rutile germania, Sb_Ge-Sb_Ge complex; HSE06; total magnetisation (charge state +2): 0 Bohr magnetons
ordered Ga₀.₇₅Al₀.₂₅P (P-43m), C_P defect; r2SCAN with HSE06 band edges; (0/1-) thermodynamic transition level above the valence band edge: 0.08 eV; (0/1-) thermodynamic transition level below the conduction band edge: 2.22 eV